We ran DFT (r2SCAN) on Pt2TiAl in Pmmn and found that its C44 is 5.0 GPa, its C55 is 37.2 GPa and its C66 is 56.5 GPa. When ZrBr in #166 is calculated with r²SCAN+rVV10, the average Bader charge of Zr is 0.68 e and the average Bader charge of Br is -0.68 e. We ran DFT (r2SCAN) on Pd3Ag2As2 in #12 and found that its atomic volume is 17.0 Å^3/atom. When ScCoC2 in P4/nmm is calculated with DFT (r2SCAN), the plasma energy is 2.81 eV, the √⟨v_F²⟩ is 5.16 ×10⁵ m/s, the interconnect figure of merit ρλ is 32.4 ×10⁻¹⁶ Ω m², the ħω_p,min is 2.50 eV, the largest principal value of ωp is 3.34 eV and the product of resistivity and electron mean free path along the most favourable axis is 24.5 ×10⁻¹⁶ Ω m².